{"formula": "Cl/Si(100)-(2×1) with Cl-Si-Si-Cl dimers", "case": "etch step (*Ge)2(*SiCl)SiCl + HCl(g) → (*Ge)(*SiCl)SiCl2 + *GeH (HCl breaking the Si-Ge back bond; Ge in place of two of the site's Si neighbours), cell area 1.18 nm²", "xc": "r²SCAN+rVV10", "length of the new silicon–chlorine bond in the reaction product [Å]": 2.06, "length of the new germanium–hydrogen bond in the reaction product [Å]": 1.54}
{"formula": "α-quartz SiO₂(0001) with a geminal silanol density of 9.7 × 10^14 OH/cm²", "case": "etch step (*O)2Si(OH)2 + HCl(g) → (*O)SiCl(OH)2 + *OH (HCl breaking the Si-O back bond), 1.44 nm² supercell", "xc": "r²SCAN+rVV10", "r(Si–Cl) for the newly formed bond, product [Å]": 2.05, "r(O–H) for the newly formed bond, product [Å]": 0.96}